{"formula": "InSnZn2", "sg": "Fm-3m, #225", "xc": "DFT-PBEsol", "energy of formation [eV/atom]": 0.14}
{"formula": "BaScAuTe3", "sg": "P21/m", "xc": "DFT-PBEsol", "energy of formation [eV/atom]": -1.14}
{"formula": "Sr3GeO5", "sg": "P-43m", "xc": "MS1", "energy of formation [eV/atom]": -2.64}
{"formula": "La3SSe2Te3Tl3", "sg": "Cm, #8", "xc": "DFT-HSE06", "energy of formation [eV/atom]": -1.49}
{"formula": "InNaTe2", "sg": "C2, #5", "xc": "DFT-PBEsol", "energy of formation [eV/atom]": -0.51}
{"formula": "C2F4S2", "sg": "P21/c, #14", "xc": "rVV10", "energy of formation [eV/atom]": -0.97}
{"formula": "AgCuO2", "sg": "C2/m, #12", "xc": "DFT-r2SCAN", "energy of formation [eV/atom]": -0.48}
{"formula": "ordered Mg0.2Cd0.8S", "sg": "I-4m2, #119", "xc": "BEEF-vdW", "energy of formation [eV/atom]": -0.86}
{"formula": "Li2SnF6", "sg": "P-31m", "xc": "TM", "energy of formation [eV/atom]": -2.86}
{"formula": "NiTa2V3", "sg": "R-3m, #166", "xc": "DFT-HSE06", "energy of formation [eV/atom]": -0.14}
{"formula": "In4AlP5", "sg": "R3m", "xc": "DFT-r2SCAN", "energy of formation [eV/atom]": -0.43}
{"formula": "AgCuInTe4Tl", "sg": "I-4, #82", "xc": "DFT-r2SCAN", "energy of formation [eV/atom]": -0.27}
{"formula": "Al2CoCu", "sg": "Imm2, #44", "xc": "DFT (LDA)", "energy of formation [eV/atom]": -0.38}
{"formula": "Na2MnSnI6", "sg": "R3", "xc": "vdW-DF-C09", "energy of formation [eV/atom]": -1.16}
{"formula": "NbPt2S2Se4", "sg": "P3m1", "xc": "r²SCAN+rVV10", "remark": "doubtful: it includes the strain energy of another functional's geometry", "energy of formation [eV/atom]": -0.64}
{"formula": "BaSe3", "sg": "P-421m", "xc": "rev-vdW-DF2", "energy of formation [eV/atom]": -1.10}